First-principles data

At the r2SCAN+U level, Rb4U3PuO12 (space group I4/mmm) shows a total magnetic moment per atom of 0.00 Bohr magnetons per atom. At the HSE06 level, orthorhombic MoHoB$_4$ (space group Pbam) (remark: 4f levels left out) shows a calculated E$_g$^dir of 0.63 eV. At the HSE06 level, monoclinic SnCoLi$_2$O$_4$ (space group P2/m) shows a calculated electronic band gap of 3.44 eV. According to r2SCAN, orthorhombic Al$_4$Y$_3$ (space group Immm) has an Al–Al nearest-neighbor distance of 2.59 angstrom and a distance between the nearest yttrium and aluminum atoms of 3.09 angstrom. At the r2SCAN level, orthorhombic GaZnSc$_3$ (space group Cmcm) shows a modulus of the gallium nuclear quadrupole coupling e²Qq/h of 1.55 MHz and a highest nuclear quadrupole resonance frequency of gallium of 0.784 MHz. According to r2SCAN+rVV10 shifted to the HSE06 gap, Cs3RbAu2As2 (space group Pm) has a n(589 nm) at 29° from the a axis of 2.58, a principal refractive index at 589 nm (axis inclined 48° to c) of 3.55 and a refractive index n$_b$ at 589 nm of 3.74. According to r2SCAN, tetragonal Rh$_2$LaB$_2$N (space group I4/mmm) has a real part ε$_1$ of the complex permittivity for 633 nm light of 12 and an imaginary permittivity ε″ at 633 nm of 17. At the r2SCAN+rVV10 level, monoclinic PbSrI$_4$ (space group P2/m) shows a DOS effective mass m*$_{DOS}$ (holes) of 2.6 m₀, a N$_v$ at 300 K of 1.1e+20 cm^-3 and an energy offset between the first and second valence bands of 0.31 eV.